Simulation summary

With r²SCAN, we obtain for the point defect Sr_{Li} in LiNbO3-type lithium metatantalate (remark: this charge state isn't settled) a nearest-neighbour Sr–O distance, charge state 0 of 2.26 Å and a Δr(Sr) from the lattice site, q = 0 of 0.45 Å.